r2SCAN+rVV10 predicts that β-Si3N4(10-10) (4.5 NH2/nm², 4.5 NH/nm²) after uptake of 6.0 HF/nm² (1.32 nm² cell) (remark: from a provisional projection) has a ⟨ICOHP⟩ of intact Si–N back bonds, before modification, surface Si sites taking up 1 added F of -8.15 eV and an avg. ICOHP (Si–N back bonds, intact), after modification, surface Si bound to 1 added F of -8.53 eV.